According to HSE, the (010) surface of Sc4ZrN5 in Immm (8.9 Å film) (remark: doubtful: it includes the strain energy of another functional's geometry) has a surface formation energy of 1.41 J/m².
At the r²SCAN level, the (10-10) surface of Pd2Te3 in R-3 (8.1 Å film) shows a surface formation energy of 0.49 J/m².
At the HSE level, the (100) facet of tetragonal zircon VBiO4 (3.7 Å film) shows a surface formation energy of 0.32 J/m².
According to LDA, the (100) facet of Ga2BaSi2 in Cmcm, #63 (6.4 Å film) (remark: doubtful: it includes the strain energy of another functional's geometry) has a surface formation energy of 0.90 J/m².
According to GGA-PBEsol, the (100) facet of Al5Ni2Ti in I4/mmm, #139 (7.8 Å film) has a surface formation energy of 1.94 J/m².
At the r2SCAN+D4 level, the (010) facet of AlInTe3 in P21/c, #14 (12.2 Å film) shows a surface formation energy of 0.27 J/m².
At the HSE12s level, the (10-10) facet of Ga4NiRu2La in R-3m, #166 (4.8 Å film) (remark: doubtful: it includes the strain energy of another functional's geometry) shows a surface formation energy of 1.49 J/m².
According to r2SCAN+D3(BJ), the (10-10) facet of V2Ti in P63/mmc, #194 (4.3 Å film) has a surface formation energy of 2.64 J/m².
According to GGA-PBEsol, the (110) facet of Co3MnB2 in Fmm2, #42 (5.4 Å film) has a surface formation energy of 3.05 J/m².
At the PET-OMat-S (machine-learned potential) level, the (100) surface of Pt2ZnGa2 in P4/mbm (13.9 Å film) shows a surface formation energy of 1.24 J/m².
At the r2SCAN+SOC level, the (001) facet of Pd2Ta in I4/mmm, #139 (12.5 Å film) shows a surface formation energy of 2.20 J/m².
According to r2SCAN+D4, the (11-20) facet of Cu2CaS2 in P-3m1, #164 (15.4 Å film) has a surface formation energy of 0.80 J/m².
At the GGA-PBEsol level, the (100) facet of Cu3Ag5 in I4mm, #107 (5.9 Å film) shows a surface formation energy of 1.27 J/m².
According to r²SCAN, the (10-10) facet of W5Ta4 in P-3m1, #164 (7.8 Å film) has a surface formation energy of 3.53 J/m².
At the PET-MAD-S 1.6 (machine-learned potential) level, the (001) facet of In5Cu2Sr in C2/m, #12 (4.0 Å film) shows a surface formation energy of 0.82 J/m².
According to WC, the (010) facet of ordered Mg0.5Cd0.5S in Pmmn, #59 (15.9 Å film) (remark: doubtful: it includes the strain energy of another functional's geometry) has a surface formation energy of 0.51 J/m².
According to r²SCAN, the (11-20) surface of Cr2GaC in R-3m (5.7 Å film) (remark: doubtful: it includes the strain energy of another functional's geometry) has a surface formation energy of 1.93 J/m².
At the HSE level, the (010) facet of Ir3ZrMg2 in Cmmm, #65 (13.4 Å film) (remark: doubtful: it includes the strain energy of another functional's geometry) shows a surface formation energy of 2.42 J/m².
According to WC, the (110) facet of MnMoV2 in F-43m, #216 (8.3 Å film) (remark: doubtful: it includes the strain energy of another functional's geometry) has a surface formation energy of 3.24 J/m².
At the r2SCAN+SOC level, the (110) facet of ScRbCs2F6 in Fm-3m, #225 (13.2 Å film) (remark: doubtful: it includes the strain energy of another functional's geometry) shows a surface formation energy of 0.29 J/m².
At the PBEsol+D3(BJ) level, the (101) facet of K2SCl4Br2 in I4/m, #87 (5.7 Å film) (remark: doubtful: it includes the strain energy of another functional's geometry) shows a surface formation energy of 0.25 J/m².
At the PET-MAD-S 1.6 (machine-learned potential) level, the (100) facet of Mo5Nb2Ta in I4/mmm, #139 (4.5 Å film) shows a surface formation energy of 2.74 J/m².
According to r²SCAN, the (10-10) facet of La2Sr in P-3m1, #164 (9.8 Å film) has a surface formation energy of 0.64 J/m².
According to optB88-vdW, the (001) facet of SnSr2S3 in C2/c, #15 (7.9 Å film) (remark: doubtful: it includes the strain energy of another functional's geometry) has a surface formation energy of 0.62 J/m².